α-Al2O3 in R-3c, C on O's site next to Y on Al's site, charge -1, spin 1/2, about C1 symmetry, nucleus: Al with 5 O at 1.88 to 2.07 Å and 1 C at 1.89 Å, 1.89 Å from the atom with the most spin
functional: DFT-HSE06
remark: the isotropic part lacks core polarization
aluminum-27 A-tensor principal value closest to zero: -41.8 MHz
intermediate-magnitude principal value of the ²⁷Al hyperfine tensor: -44.7 MHz
principal ²⁷Al hyperfine coupling of largest magnitude: -45.7 MHz

wurtzite AlN in P63mc, S on N's site next to a vacancy of Al, charge -1, spin 1/2, about C1 symmetry, nucleus: Al with 4 N at 1.87 to 1.90 Å, 1.87 Å from the atom with the most spin
functional: DFT-HSE06
remark: the isotropic part lacks core polarization
aluminum-27 A-tensor principal value closest to zero: -26.7 MHz
intermediate-magnitude principal value of the ²⁷Al hyperfine tensor: -30.3 MHz
principal ²⁷Al hyperfine coupling of largest magnitude: -31.0 MHz

h-BN in P63/mmc, Al on B's site, at the measured lattice, charge -1, spin 1/2, about Cs symmetry, nucleus: Al with 3 N at 1.78 to 1.79 Å, part of the defect, 2.42 Å from the atom with the most spin
functional: DFT-HSE06
remark: this charge is never the stable one; the isotropic part lacks core polarization
aluminum-27 A-tensor principal value closest to zero: 345 MHz
intermediate-magnitude principal value of the ²⁷Al hyperfine tensor: 347 MHz
principal ²⁷Al hyperfine coupling of largest magnitude: 432 MHz

4H-silicon carbide in P63mc, Al–Be complex (Al_Si–Be_Si), 4H polytype, charge 0, spin 1/2, on the hexagonal site of Si and the quasi-cubic site of Si, about Cs symmetry, nucleus: Al with 4 C at 1.95 to 2.08 Å, part of the defect, 4.46 Å from the atom with the most spin
functional: DFT-HSE06
remark: the ground state is unsure; may be spin-contaminated; the isotropic part lacks core polarization
aluminum-27 A-tensor principal value closest to zero: 7.24 MHz
intermediate-magnitude principal value of the ²⁷Al hyperfine tensor: 30.9 MHz
principal ²⁷Al hyperfine coupling of largest magnitude: 31.7 MHz

ZrSiO4 in I41/amd, Al on Si's site next to Al on Si's site, charge -1, spin 1/2, about Cs symmetry, nucleus: Al with 4 O at 1.73 Å, part of the defect, 3.3 Å from the atom with the most spin
functional: DFT-HSE06
remark: this charge is never the stable one; the isotropic part lacks core polarization
aluminum-27 A-tensor principal value closest to zero: -1.84 MHz
intermediate-magnitude principal value of the ²⁷Al hyperfine tensor: -2.90 MHz
principal ²⁷Al hyperfine coupling of largest magnitude: -3.28 MHz